DFT results

optB88-vdW//r²SCAN+rVV10 predicts that bis(ethylcyclopentadienyl)ruthenium adsorbed on a full inhibitor layer of methanesulfonic acid (bound by MeSO3H → CH3SO3* + ½ H2; 5.7 per nm²) on bare Ru(0001) (1.57 nm² cell) (remark: not checked against measurements; the reference layer relaxed to a lower form) has a molecular ΔE_ads (negative for binding) of -0.98 eV.
optB88-vdW//r²SCAN+rVV10 gives bis(cyclopentadienyl)ruthenium adsorbed on a full inhibitor layer of bis(dimethylamino)dimethylsilane (bound by SiMe2(NMe2)2 + H* → SiC4H12N* + C2H7N; 0.7 per nm²) on methyl-functionalized amorphous SiO2 (model of SiOCH) with 2.8 Si-CH3/nm² and 1.4 OH/nm² (surface cell area 1.45 nm²) (remark: not checked against measurements; one patch of a glass that a learned potential made; the slab may have a lower form) a molecular ΔE_ads (negative for binding) of -0.81 eV.
RPBE//r²SCAN+rVV10 gives tetraisopropoxohafnium adsorbed on clean (110) surface of tungsten (surface cell area 1.48 nm²) (remark: not checked against measurements) a molecular ΔE_ads (negative for binding) of -0.01 eV.
rev-vdW-DF2//r²SCAN+rVV10 gives dicarbonyl(cyclopentadienyl)(ethyl)ruthenium adsorbed on bare Cu(111) (0.88 nm² cell) (remark: this method missed its lab check on desorption) a molecular ΔE_ads (negative for binding) of -0.63 eV.
rev-vdW-DF2//r²SCAN+rVV10 gives methylsilane adsorbed on a-Si3N4 surface bearing 4.3 NH2 groups and 4.3 NH groups per nm² (surface cell area 1.16 nm²) (remark: not checked against measurements; one patch of a glass that a learned potential made; the slab has a lower form) a molecular ΔE_ads (negative for binding) of -0.36 eV.
rev-vdW-DF2//r²SCAN+rVV10 predicts that bis(ethylcyclopentadienyl)ruthenium adsorbed on (111) face of TiN with a complete NH adlayer in the bulk-continuation nitrogen sites (surface cell area 0.93 nm²) (remark: not checked against measurements) has a molecular ΔE_ads (negative for binding) of -0.88 eV.